orthorhombic Ga₂AlB₂N₅ (Imm2)
functional: r2SCAN meta-GGA
remark: doubtful
hole eff. mass (directional harmonic avg.): 0.794 mₑ